We ran PBEsol on the band of the rock of CH3 bonded to C (mixed with the rock of CH3 bonded to N; the highest in wavenumber of 3 such; 3 modes per cell) at the reacting site before the step O-H* + O-Hf(NEtMe)3* → (O)2Hf(NEtMe)2* + HNEtMe (earlier: Hf(NEtMe)4 binds at O-H and loses NEtMe as HNEtMe) on SiO2 (amorphous, surface OH: 4.1 nm⁻²) (1.5 nm² cell) (remark: not checked against measurements; one small patch, and a learned potential made the glass) and found that its infrared intensity (per cell, field normal to the surface) is 6.3 km/mol.
When the band of the antisymmetric C-H stretch of CH3 bonded to C (mixed with the antisymmetric C-H stretch of CH3 bonded to N; 8 modes per cell) at the reacting site after the step Hf(NEtMe)4 → Hf(NEtMe)3* + NEtMe* on bare p(2x2) Si(100) slab with buckled Si–Si dimers (1.2 nm² cell) is calculated with rev-vdW-DF2 (remark: not checked against measurements; the product may have lower forms), the infrared intensity (per cell, field normal to the surface) is 28 km/mol.